With r2SCAN with HSE06 band edges, we obtain for BaSi on 3C-SiC(001) (remark: this method failed its lab check) a Schottky barrier Φ_n of 0.35 eV and a Schottky barrier Φ_p of 1.87 eV. With r2SCAN+rVV10 with HSE06 band edges, we obtain for Be(0001) on LaScO3(100) (orthorhombic perovskite structure) a Schottky barrier Φ_n of 1.61 eV. Calculations on amorphous Si0.8Al0.2O1.63N0.18 on GaN with dielectric-dependent PBE0 (remark: a learned potential made the glass) yield a computed E_g (insulator) of 8.224 eV. With r2SCAN with HSE06 band edges, we obtain for the Ni2B/ZnO(000-1) contact (remark: this method failed its lab check) a Schottky barrier Φ_n of -0.06 eV and a Schottky barrier Φ_p of 2.56 eV. With r2SCAN+rVV10 with HSE06 band edges, we obtain for I-42d AgInSe2(110) on Fm-3m SrCl2(110) a barrier height for holes going from AgInSe2 to SrCl2 of 2.61 eV and a barrier height for electrons going from SrCl2 to AgInSe2 of -3.16 eV. Calculations on amorphous ZrO2 with a Mg3Ir overlayer with r2SCAN with HSE06 band edges (remark: a learned potential made the glass; doubtful) yield a Schottky barrier Φ_p of 4.352 eV. With r2SCAN+rVV10 with HSE06 band edges, we obtain for 1L SnO contacted by As(0001) (remark: this method failed a lab check: a barrier's change between two contacts, against spectra) a Schottky barrier Φ_n of 2.018 eV and a Schottky barrier Φ_p of 1.971 eV. Calculations on Hf5Si3 on ZnO(000-1) with r2SCAN yield an interface energy per unit area of -3.34 J/m². Calculations on amorphous Sm0.7Sr0.3O1.35 on 4H-SiC with r2SCAN with hybrid band edges (remark: a learned potential made the glass; 4f levels left out) yield a barrier height for holes going from 4H-SiC to Sm0.7Sr0.3O1.35 of 2.031 eV. Calculations on hexagonal Zr5Si3(10-10)/hexagonal WSe2(0001) with r2SCAN+rVV10 (remark: this method failed a lab check: work of separation) yield a work of separation (WoS) of 1.34 J/m². Calculations on tetragonal AlInAs2(112) [zincblende (110)]/rhombohedral Ba2BiSbO6(11-20) with r2SCAN+rVV10 yield a work of separation (WoS) of 1.17 J/m², a shortest interfacial contact distance of 1.73 Å and an interface dipole Δ of 0.65 eV. With r2SCAN+rVV10, we obtain for cubic CoAl(110)/WC-type ZrTe(10-10) a work of separation (WoS) of 1.39 J/m², a shortest interfacial contact distance of 2.46 Å and a contact potential V_c of 0.41 eV. Calculations on I41/a CaZnF4(001) on P-4m2 Si3Ge(110) [diamond structure (100)] with r2SCAN+rVV10 with HSE06 band edges yield a barrier height for holes going from CaZnF4 to Si3Ge of -6.31 eV and a barrier height for electrons going from Si3Ge to CaZnF4 of 0.69 eV. Calculations on rhombohedral NiS(10-11)/cubic LaSe(100) with r2SCAN+rVV10 yield a work of separation (WoS) of 2.03 J/m², a shortest interfacial contact distance of 2.56 Å and a contact potential V_c of 3.25 eV. Calculations on palladium contact on GaAs, Pd(001)/GaAs(001), with magnesium on the gallium site at the interface (incorporated dose: 1.56x10^14 at/cm2) with r2SCAN (remark: the Fermi level reaches a band edge; an idealized interface; this method failed its lab check on Si and Ge) yield a barrier height for electrons (Φ_B,n) of 0.92 eV and a SBH for holes of 0.04 eV. Calculations on a La(111) coating on Ga2O3(100) (β-gallia type) with r2SCAN+rVV10 with HSE06 band edges yield a Schottky barrier Φ_n of 0.17 eV.